tetragonal MgVPd4 (P4/mmm) was studied in DFT-r2SCAN, where its principal component of the electric field gradient at the magnesium site equals -0.70 ×10²¹ V/m², its EFG asymmetry (Mg) equals 0.01, its absolute value of the nuclear quadrupole coupling constant of magnesium equals 3.37 MHz, its highest-frequency Mg NQR line equals 1.01 MHz, its principal component of the electric field gradient at the vanadium site equals 2.82 ×10²¹ V/m² and its EFG asymmetry (V) equals 0.55.

Within DFT-r2SCAN, ScPt2Si3 (C2/m) is found to have an enthalpy of formation of -0.8 eV per atom.

Within DFT-r2SCAN, rhombohedral Sc3IrO6 (R-3) is found to have a modulus of rigidity (G) of 64.3 GPa, an elastic modulus of 174 GPa, a Poisson's ratio (μ) of 0.35, a crystallographic density Dx of 5.99 g cm⁻³, a modulus of hydrostatic compression of 197 GPa and a Ranganathan–Ostoja-Starzewski anisotropy index of 0.16.

Within r²SCAN+rVV10, monoclinic Bi3SeS3 (P21/m) is found to have a maximum ρλ over the transport axes of 286 ×10⁻¹⁶ Ω m².

Within DFT-r2SCAN, Hf2IrGa (P21/m) is found to have a principal component of the electric field gradient at the gallium site of 10.0 ×10²¹ V/m², an EFG asymmetry (Ga) of 0.23, an absolute value of the nuclear quadrupole coupling constant of gallium of 41.5 MHz and a highest-frequency Ga NQR line of 20.9 MHz.

Within DFT-r2SCAN, tetragonal La2Sc2O (P4/mmm) is found to have a 11 component of the elastic stiffness tensor in Voigt notation of 108 GPa, a 12 component of the elastic stiffness tensor in Voigt notation of 9.0 GPa, a 13 component of the elastic stiffness tensor in Voigt notation of 47.9 GPa, a 33 component of the elastic stiffness tensor in Voigt notation of 155 GPa, a 44 component of the elastic stiffness tensor in Voigt notation of 52.4 GPa and a 66 component of the elastic stiffness tensor in Voigt notation of 40.1 GPa.

orthorhombic CaSn2Te4 (Cmcm) was studied in r²SCAN+rVV10, where its reflectance (λ = 450 nm) equals 51 %, its reflectance (λ = 550 nm) equals 47 %, its reflectance (λ = 633 nm) equals 49 % and its reflectance (λ = 650 nm) equals 49 %.

orthorhombic CsAgHgS2 (Cmme) was studied in r²SCAN+rVV10, where its hole mass along the b-axis equals 0.55 m0, its m*h,a equals 0.94 m0 and its mh* (∥ c) equals 1.5 m0.

rhombohedral Rb2SrAg2H6 (R-3m) was studied in r²SCAN shifted to the HSE06 gap, where its n∞ equals 1.87, its optical permittivity ε_opt equals 3.50, its n(589 nm) equals 1.96, its double refraction at long wavelengths equals 0.024, its birefringence at 589 nm equals 0.027 and its V-number equals 13.

Within DFT-r2SCAN, monoclinic MgPdZn11 (C2/m) is found to have a bare plasma frequency ωpl of 6.20 eV, a square root of the mean-square Fermi velocity of 8.80 ×10⁵ m/s, a figure of merit ρ0λ of 12.2 ×10⁻¹⁶ Ω m², a minimum plasma frequency of 5.56 eV, an ωp,max of 6.59 eV and a ρλ along the most favorable axis of 11.0 ×10⁻¹⁶ Ω m².

orthorhombic Sc2MgIr3 (Cmmm) was studied in DFT-r2SCAN (remark: metallic, and in good metals electrons carry most of the heat), where its bulk/shear modulus ratio equals 2.06, its longitudinal wave speed cL equals 4.85 km s⁻¹, its vt equals 2.63 km s⁻¹, its average acoustic velocity equals 2.94 km s⁻¹, its ΘD equals 348 K and its minimum phonon thermal conductivity equals 0.89 W/(m K).

monoclinic C10H12CdN2O8S2 (P21/c) was studied in r²SCAN+rVV10 shifted to the HSE06 gap, where its n(589 nm) at 13° from c equals 1.56, its n (E ∥ b, λ = 589 nm) equals 1.81 and its refractive index at 589 nm in a direction 19° from the a axis equals 1.83.

Within DFT-r2SCAN, triclinic Ag3(NO3)2(SCN) (P-1) is found to have an average QTAIM charge of Ag of 0.70 e, an average QTAIM charge of C of 0.60 e, an average QTAIM charge of N of 0.14 e, an average QTAIM charge of S of 0.22 e and an average QTAIM charge of O of -0.56 e.

orthorhombic Ca2PtAuAl4 (Amm2) was studied in DFT-r2SCAN, where its volume-normalized absorption cross section of a small nanosphere in water (400–700 nm) equals 17 μm²/μm³ and its volume-normalized absorption cross section of a small nanosphere in water (700–1350 nm) equals 7.4 μm²/μm³.

Within r²SCAN+rVV10, monoclinic Ag2CdGeTe2Se2 (C2) is found to have a 44 component of the elastic stiffness tensor in Voigt notation of 18.8 GPa, a 55 component of the elastic stiffness tensor in Voigt notation of 12.3 GPa, a 66 component of the elastic stiffness tensor in Voigt notation of 19.3 GPa, a 15 component of the elastic stiffness tensor in Voigt notation of -2.7 GPa, a 25 component of the elastic stiffness tensor in Voigt notation of 1.5 GPa and a 35 component of the elastic stiffness tensor in Voigt notation of 7.2 GPa.

monoclinic Y6AsTe3Se2 (C2/m) was studied in r²SCAN+rVV10 (remark: metallic, and in good metals electrons carry most of the heat), where its bulk/shear modulus ratio equals 1.84, its longitudinal wave speed cL equals 4.61 km s⁻¹, its vt equals 2.59 km s⁻¹, its average acoustic velocity equals 2.88 km s⁻¹, its ΘD equals 288 K and its minimum phonon thermal conductivity equals 0.61 W/(m K).